Computed values

1. hexagonal SnPdSc (space group P-62m, no. 189): r2SCAN meta-GGA Sc 3d orbital occupancy per atom 1.8, barycentre of the filled part of the Sc 3d band referenced to the Fermi energy -2.29 eV, Pd 4d orbital occupancy per atom 9.3, barycentre of the filled part of the Pd 4d band referenced to the Fermi energy -3.86 eV, Sn 5s orbital occupancy per atom 1.4, barycentre of the filled part of the Sn 5s band referenced to the Fermi energy -8.13 eV